Within SOGGA, the (110) surface of Ta5W4Cu [P4/mmm] (6.8 Å film) is found to have a work function of 4.9 eV. Within optPBE-vdW, a neutral vacant vanadium site (Va_V) in a sheet of HfVS2Se2 (36-site supercell) (remark: doubtful) is found to have a work function of 5.8 eV.